PBE+D3(BJ) gives ordered Hf<sub>0.75</sub>Zr<sub>0.25</sub>O<sub>2</sub> (space group I-42m, No. 121) an energy of formation of -3.5 eV/atom.
HSE06@PBE gives 4H-zinc selenide (10-10) (6.9 Å film) an electron affinity of 3.7 eV. As measured, ZnSe (F-43m) has an electron affinity of 4.06 eV.
PET-MAD-S 1.6 (machine-learned potential) predicts that Zr<sub>2</sub>Hf<sub>2</sub>N<sub>3</sub> (space group R3m, No. 160) has a volume of 14 Å³/atom.
PBE predicts that zinc-blende silicon carbide (1 1 0) (4.7 Å film, hydrogen-capped) has an electron affinity of 2.5 eV.
PBEsol predicts that Pb<sub>4</sub>AuRh (1 0 0) (space group I422, No. 97) (13.9 Å film) has a work function of 3.8 eV.
PBEsol gives the point defect Li<sub>i</sub><sup>0</sup> in ordered Mg<sub>0.5</sub>Zn<sub>0.5</sub>Al<sub>2</sub>O<sub>4</sub> (space group F-43m, No. 216) (28-atom cell) a calculated widest gap near the Fermi level of 4.278 eV and a calculated gap between filled and empty levels of 0.000 eV.
PBE+D3(BJ) predicts that a sheet of Janus PtSSe (space group P3m1) (2 layers) has a mean distance to the nearest neighbour of 2.445 Å, a height between the outermost atoms of 7.414 Å and a mean spacing of the layers of 4.867 Å.
PBEsol gives ReMo<sub>4</sub> (1 0 0) (space group C2/m, No. 12) (12.7 Å film) a work function of 4.2 eV.
r2SCAN predicts that SnAg<sub>2</sub>BaSe<sub>4</sub> (space group I222, No. 23) (remark: doubtful) has a calculated widest gap near the Fermi level of 0.499 eV. In the lab, it shows a band gap of 1.42 eV (orthorhombic).
r2SCAN predicts that Nb<sub>2</sub>Y<sub>5</sub>LaO<sub>14</sub> (space group C2/m, No. 12) has a mean distance from La to its 7 nearest neighbours of 2.550 Å and a mean distance from Y to its 7 nearest neighbours of 2.375 Å.
MACE-MPA-0 (machine-learned potential) predicts that ordered PbS<sub>0.6</sub>Se<sub>0.4</sub> (space group R-3m, No. 166) has a volume of 28 Å³/atom.
PBE predicts that the point defect Mo<sub>In</sub> (site 2 of 3) in ordered In<sub>1.5</sub>Al<sub>0.5</sub>O<sub>3</sub> (space group R3, No. 146) (1 in 12) has a lattice constant a of 5.384 Å, a lattice constant c of 14.28 Å, a mean distance from the doped site to its 6 nearest neighbours of 2.122 Å and a change in volume per atom of -0.195 %.
PBE gives hcp manganese (0001) (16.1 Å film) (remark: doubtful) a density of states within about 0.2 eV of the Fermi level of 1.191 states/eV per atom.
PBE predicts that the point defect V<sub>N</sub><sup>0</sup> (site 2 of 4) in ordered In<sub>0.75</sub>Ga<sub>0.25</sub>N (space group P3m1, No. 156) (32-atom cell) (remark: doubtful) has a net spin moment of the cell of 0.121 μB and a largest spin moment on one atom of 0.005 μB.
SCAN predicts that ordered Hf<sub>0.75</sub>Ti<sub>0.25</sub>O<sub>2</sub> (space group I-42m, No. 121) (remark: doubtful: it includes the strain energy of another functional's geometry) has an energy of mixing from HfO2 and TiO2 in the P42/nmc structure of -27.46 meV/atom.
r2SCAN predicts that ordered Ge<sub>0.25</sub>Si<sub>0.75</sub> (0 1 0) (space group Imm2, No. 44) (19.2 Å film, hydrogen-capped) has a calculated band gap of 0.7 eV.
HSE06@PBE predicts that a sheet of In4Se3S (space group Cm) (1 layer) (remark: doubtful) has an ionization energy of 6.4 eV.
PBEsol gives a (001) film of AuO2 (about 7 Å thick, with Sb for the outermost Au) a density of states within about 0.2 eV of the Fermi level of 0.263 states/eV per atom.
r2SCAN predicts that the point defect B<sub>C</sub> in PtK<sub>2</sub>C<sub>2</sub> (space group P-3m1, No. 164) (16.7% B) has a lattice constant a of 5.199 Å, a lattice constant c of 5.239 Å, a mean distance from the doped site to its nearest neighbour of 1.410 Å and a change in volume per atom of 3.251 %.
PBEsol predicts that the point defect O<sub>i</sub><sup>0</sup> in bcc rubidium (32-atom cell) has a largest shift of a host atom of 1.154 Å.
PET-OMat-S (machine-learned potential) predicts that ordered Sc<sub>0.6</sub>In<sub>0.2</sub>Al<sub>0.2</sub>N (space group Imm2, No. 44) has a volume of 11 Å³/atom.
PET-OMat-S (machine-learned potential) gives PtSi<sub>4</sub> (1 0 1) (space group P4/nbm, No. 125) (7.3 Å film) a surface energy of 0.9 J/m2.
HSE06 gives CoVSi (space group F-43m, No. 216) a calculated smallest direct gap of 2.010 eV.
PBEsol gives the point defect Bi<sub>Cd</sub> (site 2 of 2) in ordered Cd<sub>0.5</sub>Hg<sub>0.5</sub>S (space group Cm, No. 8) (25% Bi) a lattice constant a of 15.79 Å, a lattice constant b of 4.220 Å, a lattice constant c of 7.135 Å, a mean distance from the doped site to its 4 nearest neighbours of 2.742 Å and a change in volume per atom of 2.177 %.